Simulation summary

Ga2AlPAs2 (space group Imm2), -3% biaxial strain in the (010) plane, other dimensions held | HSE06@PBE | calculated direct band gap: 1.942 eV
orthorhombic Ir3Cu2Zn3 (space group Immm, No. 71) | DFT (r2SCAN) | average volume per atom: 13 Å³/atom
orthorhombic Mn2CoPt2Pd3 (space group Amm2, No. 38) | PET-OMat-S (machine-learned potential) | softest optical mode frequency at q = 0 (negative if unstable): 80.64 cm⁻¹
orthorhombic PbS2 (space group Pnma, No. 62) | DFT (PBEsol) | E_f: -0.3 eV atom⁻¹
Zr3TaC4 (space group Pm-3m) | DFT (r2SCAN) | E_f: -1.0 eV atom⁻¹
orthorhombic Mg3TeSe2 (space group Immm, No. 71) | DD-RSH-CAM | calculated direct band gap: 1.640 eV | median optical transition energy E_med: 6.009 eV
Mn2Pt5Co (space group P3m1) | SevenNet-l3i5 (machine-learned potential) | bulk elastic modulus: 113 GPa
monoclinic VNi2Se6 (space group C2/m, No. 12) | hybrid DFT (HSE06) | magnetic moment per atom: 0.2 Bohr magnetons per atom
cubic TaFe4Zn (space group F-43m, No. 216) | SOGGA11 | magnetic moment per atom: 1.0 Bohr magnetons per atom
orthorhombic TaCo6Al5 (space group Cmmm, No. 65) | EAM (force field) | average volume per atom: 13 Å³/atom
PbHgSSe (space group P3m1) | DFT (LDA) | calculated direct band gap: 0.751 eV
tetragonal CoPt2Pd2 (space group I4/mmm, No. 139) | DFT (PBEsol) | bulk elastic modulus: 238 GPa